compound  symmetry  system  method  a [angstrom]  c [angstrom]  mean dopant-site bond length (CN = 4) [angstrom]  change in average atomic volume [%]
GaB4P5  R3m  tin substitutional on gallium, 1 in 4  r²SCAN  3.323  41.90  2.395  1.222
Al4Pt3Sr2Ge  P-4m2  lead substitutional on germanium, 1 in 4  r²SCAN  4.397  10.48  2.748  1.405